First-principles data

[r²SCAN] CaCd2O3 [Cmcm]: density = 5.55 g/cm³, energy above competing phases = 69 meV/atom, cohesive energy = 3.97 eV/atom
[r²SCAN] ZnBe2Te3 [Imm2]: shear modulus = 36 GPa, Young's modulus = 88 GPa